Task: estimate the BSE on r2SCAN result for Ba2ZnO3 [C2/c] (element: O, site: O4).
Answer: redshift of the first oxygen K-edge peak from the conduction band onset by the Bethe-Salpeter equation 0.3 eV and O K-edge linear dichroism 1.22 Mb

Q: What does BSE on r2SCAN give for Sr14Nb6O29 [P1] (element: O, site: O10)?
A: The redshift of the first oxygen K-edge peak from the conduction band onset by the Bethe-Salpeter equation is 1.5 eV and the O K-edge linear dichroism is 1.73 Mb.

Task: estimate the BSE on r2SCAN result for CdP4O11 [P-1] (element: O, site: O3).
Answer: redshift of the first oxygen K-edge peak from the conduction band onset by the Bethe-Salpeter equation 0.4 eV and O K-edge linear dichroism 2.70 Mb

Q: What does BSE on r2SCAN give for Ag2Mo2O7 [P-1] (element: O, site: O2)?
A: The redshift of the first oxygen K-edge peak from the conduction band onset by the Bethe-Salpeter equation is 1.7 eV and the O K-edge linear dichroism is 5.97 Mb.

Q: What does BSE on r2SCAN give for SrYGa3O7 [Cmm2] (element: O, site: O1)?
A: The redshift of the first oxygen K-edge peak from the conduction band onset by the Bethe-Salpeter equation is -0.1 eV and the O K-edge linear dichroism is 1.67 Mb.